{"compound": "a-In-Ga-Zn-O (In:Ga:Zn = 1:1:2) containing an O_i defect", "system": "averaged over sites", "method": "HISS", "remark": "a learned potential made the glass; not checked against measurements, and a related check on crystals missed", "(0/-2) CTL below the CBM [eV]": 1.44, "(0/-2) CTL above the VBM [eV]": 1.95}
{"compound": "an O vacancy in amorphous In-Ga-Zn oxide (In:Ga:Zn = 2:1:1)", "system": "171-atom sample no. 4", "method": "DD-PBE0", "remark": "a learned potential made the glass; not checked against measurements; corrected for the glass's own relaxation", "CTL (+2/0) depth from the CBM, most stable site at each charge [eV]": -0.02}
{"compound": "substitutional N at the O site in a-InGaZnO with In:Ga:Zn = 2:1:3", "system": "at an O site with original In–O bond lengths of 2.19, 2.22, 2.23 and 2.25 Å", "method": "DD-PBE0", "remark": "a learned potential made the glass; not checked against measurements, and a related check on crystals missed; one site in one model", "(+1/-1) CTL below the CBM [eV]": 1.10, "(+1/-1) CTL above the VBM [eV]": 2.10}
{"compound": "interstitial O in amorphous InGaZnO4", "system": "at a site where it rests at charge 0 as a peroxide ion, with O bonded to Ga at 1.91 Å, Ga at 2.08 Å, and O bonded to Zn at 2.00 Å, In at 2.17 Å", "method": "DD-PBE0", "remark": "a learned potential made the glass; not checked against measurements, and a related check on crystals missed; one site in one model; includes a lasting rearrangement of the glass", "(0/-2) CTL below the CBM [eV]": 1.43, "(0/-2) CTL above the VBM [eV]": 1.91}
{"compound": "N on O's site in amorphous In-Ga oxide (In:Ga = 3:1)", "system": "at an O site originally bonded to Ga at 2.01 Å, In at 2.07 Å, In at 2.08 Å, In at 2.28 Å", "method": "HSE06", "remark": "a learned potential made the glass; not checked against measurements, and a related check on crystals missed; the RPA puts such levels lower in energy; one site in one model", "(+1/-1) CTL below the CBM [eV]": 0.60}
{"compound": "interstitial O in amorphous In-Ga oxide (In:Ga = 2:1)", "system": "at a site where it rests at charge 0 as a peroxide ion, with O bonded to Ga at 1.88 Å, In at 2.39 Å, and O bonded to Ga at 1.90 Å, In at 2.23 Å", "method": "HSE06 (relaxed in HSE06)", "remark": "a learned potential made the glass; not checked against measurements, and a related check on crystals missed; one site in one model; a lower form of another sort isn't counted", "(0/-1) CTL below the CBM [eV]": 0.16, "(-1/-2) CTL below the CBM [eV]": 1.38, "(0/-1) CTL above the VBM [eV]": 2.03, "(-1/-2) CTL above the VBM [eV]": 0.81}
{"compound": "V_O in amorphous In-Ga-O (In:Ga = 1:5 at. ratio)", "system": "180-atom supercell, sample 4", "method": "HISS", "remark": "a learned potential made the glass; not checked against measurements; corrected for the glass's own relaxation", "CTL (+2/0) depth from the CBM, most stable site at each charge [eV]": 0.46}
{"compound": "H interstitial in amorphous Ga2O3", "system": "180-atom supercell, sample 5", "method": "HSE06 (relaxed in HSE06)", "remark": "a learned potential made the glass; not checked against measurements; the RPA puts such levels lower in energy", "Ec − E(+1/-1) between the ground-state sites of the two charge states (q = -1: hydride only) [eV]": -0.06, "CTL (+1/-1) depth from the CBM, most stable site at each charge [eV]": 0.23}
{"compound": "interstitial H in amorphous In-Ga-Zn oxide (In:Ga:Zn = 5:1:3)", "system": "168-atom sample no. 1", "method": "r2SCAN", "remark": "a learned potential made the glass; not checked against measurements; the RPA puts such levels lower in energy", "Ec − E(+1/-1) between the ground-state sites of the two charge states (q = -1: hydride only) [eV]": -1.02, "CTL (+1/-1) depth from the CBM, most stable site at each charge [eV]": -1.02}
{"compound": "V_O in amorphous In-Zn-O (In:Zn = 1:1 at. ratio)", "system": "mean of the samples", "method": "DD-PBE0", "remark": "a learned potential made the glass; not checked against measurements; some of its traps are shallow in r2SCAN, and may ionise in a larger cell", "CTL (+2/0) depth from the CBM, most stable site at each charge [eV]": -0.08}
{"compound": "interstitial O in amorphous In-Ga-Zn oxide (In:Ga:Zn = 3:1:2)", "system": "at a site where it rests at charge 0 as a peroxide ion, with O bonded to Zn at 2.16 Å, In at 2.21 Å, In at 2.40 Å, and O bonded to In at 2.12 Å, In at 2.25 Å", "method": "r2SCAN", "remark": "a learned potential made the glass; not checked against measurements, and a related check on crystals missed; the RPA puts such levels lower in energy; one site in one model; includes a lasting rearrangement of the glass", "(0/-2) CTL below the CBM [eV]": 0.74}
{"compound": "interstitial O in amorphous Ga-Zn oxide (Ga:Zn = 5:1)", "system": "at a site where it rests at charge 0 as a peroxide ion, with O bonded to Ga at 2.00 Å, Zn at 2.32 Å, and O bonded to Ga at 1.89 Å, Ga at 1.93 Å", "method": "HSE06", "remark": "a learned potential made the glass; not checked against measurements, and a related check on crystals missed; a single hole may be bound too weakly; one site in one model", "(0/-1) CTL below the CBM [eV]": 1.12, "(-1/-2) CTL below the CBM [eV]": 2.28, "(0/-1) CTL above the VBM [eV]": 2.21, "(-1/-2) CTL above the VBM [eV]": 1.04}
{"compound": "Pd_ad on free-standing ML h-BN", "method": "dielectric-dependent range-separated hybrid r2SCAN", "remark": "the conduction band edge is a weakly bound state; such values missed their lab check", "(+1/0) CTL below the CBM [eV]": 6.15, "(0/-1) CTL below the CBM [eV]": 1.26}
{"compound": "interstitial O in non-crystalline Ga-Zn oxide of metal ratio Ga:Zn = 1:5", "system": "site that at defect charge 0 hosts a peroxo group, with two O–Zn bonds of 1.94 and 2.00 Å from one O and two of 1.96 and 1.97 Å from the other", "method": "HISS", "remark": "a learned potential made the glass; not checked against measurements, and a related check on crystals missed; one site in one model", "(0/-2) CTL below the CBM [eV]": 1.55, "(0/-2) CTL above the VBM [eV]": 1.95}
{"compound": "substitutional N at the O site in a-InGaZnO with In:Ga:Zn = 1:4:1", "system": "O site, pre-defect nearest-neighbor distances 1.96 Å (Zn), 1.98 Å (Zn), 2.02 Å (Ga), 2.17 Å (In)", "method": "HSE06", "remark": "a learned potential made the glass; not checked against measurements, and a related check on crystals missed; the RPA puts such levels lower in energy; one site in one model; includes a lasting rearrangement of the glass", "(+1/-1) CTL below the CBM [eV]": 0.98}
{"compound": "substitutional N at the O site in a-InGaZnO with In:Ga:Zn = 2:1:2", "system": "first shell of the O site before the defect is introduced: Zn at 1.97 Å, In at 2.04 and 2.09 Å", "method": "HSE06 (relaxed in HSE06)", "remark": "a learned potential made the glass; not checked against measurements, and a related check on crystals missed; the RPA puts such levels lower in energy; one site in one model", "(+1/-1) CTL below the CBM [eV]": 0.45}
{"compound": "interstitial H in non-crystalline In-Zn oxide of metal ratio In:Zn = 5:1", "system": "174-atom supercell, sample 1", "method": "r2SCAN", "remark": "a learned potential made the glass; not checked against measurements; the RPA puts such levels lower in energy; the trap may ionise in a larger cell", "CTL (+1/-1) depth from the CBM, most stable site at each charge [eV]": -0.97}
{"compound": "interstitial O in non-crystalline In-Zn oxide of metal ratio In:Zn = 1:3", "system": "at a site where it rests at charge 0 as a peroxide ion, with O bonded to Zn at 2.08 Å, In at 2.27 Å, and O bonded to Zn at 2.02 Å, Zn at 2.02 Å, Zn at 2.05 Å", "method": "HSE06", "remark": "a learned potential made the glass; not checked against measurements, and a related check on crystals missed; the RPA puts such levels lower in energy; one site in one model; includes a lasting rearrangement of the glass", "(0/-2) CTL below the CBM [eV]": 0.61}
{"compound": "substitutional N on the O site in amorphous In-Zn-O (In:Zn = 1:2)", "system": "O site, d(O–Zn) = 1.92, 1.99, 2.06 Å and d(O–In) = 2.28 Å in the defect-free cell", "method": "DD-PBE0", "remark": "a learned potential made the glass; not checked against measurements, and a related check on crystals missed; one site in one model", "(+1/-1) CTL below the CBM [eV]": 0.49, "(+1/-1) CTL above the VBM [eV]": 2.24}
{"compound": "substitutional N at the O site in a-InGaZnO with In:Ga:Zn = 5:1:6", "system": "O site, original bond lengths Zn–O 2.02 Å, In–O 2.14 Å, Zn–O 2.24 Å, In–O 2.36 Å", "method": "DD-PBE0", "remark": "a learned potential made the glass; not checked against measurements, and a related check on crystals missed; a single hole may be bound too weakly; one site in one model", "(+1/0) CTL below the CBM [eV]": 0.31, "(0/-1) CTL below the CBM [eV]": 0.83, "(+1/0) CTL above the VBM [eV]": 2.66, "(0/-1) CTL above the VBM [eV]": 2.13}
{"compound": "a-In-Ga-Zn-O (In:Ga:Zn = 1:1:4) containing an H_i defect", "system": "mean of the samples", "method": "HSE06", "remark": "a learned potential made the glass; not checked against measurements; the RPA puts such levels lower in energy", "Ec − E(+1/-1) between the ground-state sites of the two charge states (q = -1: hydride only) [eV]": -0.79}
{"compound": "substitutional Cl at the O site in a-InGaZnO with In:Ga:Zn = 1:3:6", "system": "fourfold-coordinated O site, originally 1.85 Å from Ga, 1.96 and 2.05 Å from two Zn, 2.63 Å from In", "method": "HISS", "remark": "a learned potential made the glass; not checked against measurements; one site in one model", "(+1/-1) CTL below the CBM [eV]": -0.45}
{"compound": "substitutional F on the O site in amorphous In-Zn-O (In:Zn = 2:1)", "system": "on a threefold-coordinated O site with In neighbors at 2.05, 2.11 and 2.13 Å in the pristine host", "method": "r2SCAN", "remark": "a learned potential made the glass; not checked against measurements; one site in one model; in a larger cell the conduction band may take its electrons", "(+1/-1) CTL below the CBM [eV]": -0.71}
{"compound": "N on O's site in amorphous In-Ga oxide (In:Ga = 1:1)", "system": "at an O site originally bonded to Ga at 1.83 Å, In at 2.11 Å, In at 2.16 Å", "method": "HSE06", "remark": "a learned potential made the glass; not checked against measurements, and a related check on crystals missed; a single hole may be bound too weakly; one site in one model", "(+1/0) CTL below the CBM [eV]": 0.84, "(0/-1) CTL below the CBM [eV]": 0.73, "(+1/0) CTL above the VBM [eV]": 1.71, "(0/-1) CTL above the VBM [eV]": 1.82}